DFT results

Formula  Space group  Case  Functional  Result
LaNb2Ru3  P4/mmm  -  GGA-PBEsol  cell volume per atom 17.5 Å³/atom
Ga5AlP2As4  R3  under uniaxial strain of +3.6% in the [1-100] direction  HSE  cell volume per atom 22.5 Å³/atom
Tl4H2SeSBr2  Pm  -  r²SCAN  mean nearest-neighbour distance of S 1.348 angstrom; mean nearest-neighbour distance of Se 1.472 angstrom
GeSiN2O  Cc  -  HSE06+BSE  n_BSE(589 nm) 1.952